Simulation summary

Nb6SbTe (Pm-3) by r2SCAN meta-GGA -> color coordinate L* 82, color coordinate a* -2, colour coordinate b* 3, C* (CIELAB color) 4
Tl2HgPuS4 (P2/m) by r2SCAN+rVV10 -> abs(m_spin) on Pu (SOC) 3.83 Bohr magnetons
F6NiSi (R-3, #148) by r2SCAN+U -> spin splitting between the valence band edges 0.38 eV, energy separation between the spin-up and spin-down conduction band minima 1.77 eV
Bi5Y (Cmmm, #65) by r2SCAN+rVV10 -> bare conduction-electron plasma energy Ep 6.09 eV, smallest eigenvalue of the unscreened plasma frequency tensor 4.22 eV, lowest plasmon energy 14.09 eV, plasmonic FOM (−Re ε/Im ε) at 633 nm 0.72, solar absorptivity of the opaque material 27 %, visible light transmission (VLT) through a 10 nm film 18 %